Simulation summary

Task: estimate the PBEsol result for In2Al2As3Sb [No. 160] (uniaxial strain ε = +1% along [1-100]).
Answer: lowest zone-center optical phonon frequency (negative if imaginary) 28.79 cm^-1

Task: estimate the HSE06 result for sodium hydrogen sulfide [No. 11].
Answer: first-shell ⟨d⟩ at the S site 1.345 Å

Q: What does HSE06 give for Ca3Sn [Pm-3m]?
A: The lowest zone-center optical phonon frequency (negative if imaginary) is 94.79 cm^-1.

Q: What does mBEEF give for Lu2ZrInO (lutetium zirconium indium oxide) [No. 123]?
A: The N(E) within ~0.2 eV of E_F is 0.605 states/eV per atom.